Calculated properties

crystal, symmetry, case, theory, result, measured
Ti2CN, Amm2, -, DFT-LDA, "near-Fermi-level density of states (DOS, window half-width ≈ 0.4 eV) 0.304 states/eV per atom", -
Cd₂HgZn₅S₈, No. 6, -, DFT-LDA, calculated band gap E_g 1.14 eV, -
Ti₃NiO₆, No. 146, "N at the O position (site 1 of 2), 16.7% N", DFT (PBE), a-axis length 5.081 Å; lattice parameter c 14.12 Å; average distance from the dopant site to its 4 nearest neighbors 1.954 Å; change in cell volume per atom 0.770 %, -
RuNbO₄, No. 65, -, MACE-MPA-0 (machine-learned potential), shear modulus (VRH average) 58.82 GPa; polycrystalline Young's modulus (Hill) 160.9 GPa, -
Ga₇AlAs₈, No. 8, "neutral vacancy on the Ga sublattice (site 1 of 5), 32-atom cell, from the pure elements", DFT (PBE), E_form 3.12 eV, -
SnPt₂S₂TeSe₃, -, two-dimensional (2D) nanosheet, DFT (PBEsol), alloy formation energy referenced to the corresponding SnPt₂S₂Se₄ and SnPt₂S₂Te₄ sheets 6.062 meV per atom, -
LuPdIn, P-62m, "Sn substituting for In, 11.1% Sn", r2SCAN+SOC, "near-Fermi-level density of states (DOS, window half-width ≈ 0.4 eV) 0.504 states/eV per atom", -
MoIr₃(111) surface, No. 221, 8.9 Å film, DFT (PBEsol), specific surface energy 2.62 J m-2, -
Al2PAs, R-3m, -, MACE-MPA-0 (machine-learned potential), K_0 93 GPa, -
rock-salt LaTe, Fm-3m, "(110) surface, 13.6 Å film", DFT (PBEsol), specific surface energy 0.79 J m-2, -
Al₂NP, No. 160, "neutral vacancy on the Al sublattice (4-fold site), 28-atom cell", DFT-LDA, maximum displacement of a host atom from its unrelaxed position 0.732 Å, -
rutile WO2, P42/mnm, "(100) surface, 7.5 Å film", DFT (PBE), mean distance to the closest neighbouring atom 1.948 Å; z_max − z_min of the slab's atomic positions 7.599 Å; closest atom–atom distance 1.896 Å, -
bismuth(III) telluride, No. 166, "two-dimensional (2D) nanosheet, 1 layer", PBE+D3, E_vac − E_CBM 4.31 eV, Bi2Te3 (R-3m): electron affinity 5.2 eV
tin(II) sulfide(010) surface, No. 62, 4.0 Å film, HSE03, E_vac − E_CBM 3.78 eV, "SnS (Pnma): electron affinity 3.65 eV (single crystal, 300 K, XPS and IPES)"
4H-zinc(II) sulfide(101̄0) surface, -, 10.0 Å film, DFT (PBE), specific surface energy 0.50 J m-2, -
K₂TaNbO₆, No. 44, -, PW91, mixing energy relative to KNbO₃ and KTaO₃ in the Amm2 structure 3.085 meV per atom, -